DFT results

Within vdW-DF-cx, GaGe₂SbTe₅ (space group P3m1) is found to have an electronic density of states near the Fermi level (within about 0.4 eV) of 0.327 states/eV per atom.